Calculated properties

formula	symmetry	case	theory	remark	net magnetic moment [μB/atom]	expt.
Ni3Cu(11-20) surface	R-3m	d_slab = 4.9 Å	DFT-PBEsol	-	0.46	-
RuCoAl	Cmcm	(001) surface, 6.4 Å film	DFT (LDA)	-	0.53	-
MnRh2Al	Fm-3m	-	DFT (r2SCAN)	-	1.09	-
Fe3PdNi6	P21/m	(010) surface, 8.1 Å film	DFT (r2SCAN)	-	1.41	-
LiTbSe2	R-3m	-	HISS	-	1.50	-
Na3VBr6(100) surface	C2	d_slab = 13.4 Å	DFT-PBEsol	-	0.20	-
RhCo3Pt	-	(11-20) slab, thickness ≈ 8 Å, Cu substituted for the outermost Rh	HISS	-	1.43	-
Co6Cu	C2/m	-	hybrid DFT (HSE06)	-	1.63	-
VMoF6(10-10) surface	R-3	d_slab = 7.4 Å	r²SCAN+rVV10	-	0.62	-
EuCuGa2	Cmcm	-	hybrid DFT (HSE06)	-	1.78	-
Ru3Co2Ni2(010) surface	Cm	d_slab = 6.4 Å	DFT (r2SCAN)	-	0.95	-
Pt5Ni4	C2/m	(001) surface, 7.6 Å film	DFT-PBEsol	-	0.43	-
MoFe2Pt3(110) surface	P4/mmm	d_slab = 7.6 Å	MS-B86bl	-	1.13	-
BaFeRhP2(100) surface	I-4m2	d_slab = 7.7 Å	hybrid DFT (HSE06)	-	0.45	-
Ag2CrGaF8(010) surface	Cmmm	d_slab = 11.4 Å	DFT-PBEsol	-	0.25	-
CeCoGe3	-	(100) slab, thickness ≈ 11 Å, Y substituted for the outermost Ce	SOGGA	-	0.03	-
U2O2Te(101) surface	I4/mmm	d_slab = 7.4 Å	PBEsol+SOC	-	1.05	-
MnIr2Co(100) surface	I-4m2	d_slab = 5.5 Å	DFT-PBEsol	doubtful	0.84	-
Ta2VO6(010) surface	C2/m	d_slab = 7.4 Å	DFT (LDA)	-	0.33	-
HoH2O2Cl	P21/m	-	DFT-PBEsol	-	0.67	-
HfMn6Sn6(10-11) surface	P6/mmm	d_slab = 4.1 Å	AM05	-	1.46	-
MgCrO3	R-3	-	DFT (LDA)	-	0.40	-
NiCu3Al	Cm	-	DFT (LDA)	-	0.00	-
RuCo2Al	Fm-3m	(110) surface, 4.1 Å film	hybrid DFT (HSE06)	-	1.19	-
MnCo5Ga6(001) surface	Immm	d_slab = 6.0 Å	DFT (r2SCAN)	doubtful	0.69	-
fcc Co	-	-	DFT-PBEsol	-	1.61	saturation moment per atom = 1.7 μB (close-packed cubic)
Ti4TaCo5	P4/mmm	-	DFT-PBEsol	-	0.23	-
PrPdGa	Pnma	-	hybrid DFT (HSE06)	-	0.72	-
Fe3Sn(10-10) surface	P63/mmc	d_slab = 9.3 Å	DFT-PBEsol	-	1.65	-
Mg2V3O8	C2/m	-	DFT (r2SCAN)	-	0.08	-
YMnPdSi2	-	(100) slab, thickness ≈ 8 Å, Re substituted for the outermost Mn	hybrid DFT (HSE06)	-	0.32	-
PbMn2Br6	C2/m	2D sheet, 2L	r²SCAN+rVV10	-	1.11	-